Computed values

| formula | space group | system | theory | remark | specific surface energy [J/m^2] |
|---|---|---|---|---|---|
| galena (PbS) | Fm-3m | (110) surface, 10.4 Å film | PET-OMAD-S (machine-learned potential) | - | 0.55 |
| (11-20) BiNaS2 surface | R-3m, No. 166 | 8.0 Å thick film | PBE+D3 | - | 0.66 |
| (001) CsBSe3 surface | P21/c, No. 14 | 12.2 Å thick film | PBE+D3(BJ) | doubtful: it includes the strain energy of another functional's geometry | 0.42 |
| (100) In2S2Se surface | C2, No. 5 | 19.8 Å thick film | PET-OMat-S (machine-learned potential) | - | 0.22 |